Computed values

| formula | symmetry | case | theory | calculated largest gap near E_F [eV] | calculated ε(lowest unoccupied) − ε(highest occupied) [eV] | measured |
|---|---|---|---|---|---|---|
| Y3Sc2Al2N7 | No. 166 | - | RS-DDH+SOC | 0.940 | 0.940 | - |
| YLF (LiYF4) | - | scandium on the yttrium site, site fraction 1/4 | r2SCAN0 | 10.19 | 10.19 | undoped LiYF4 (scheelite, I41/a): band gap 10.3 eV (single crystal) |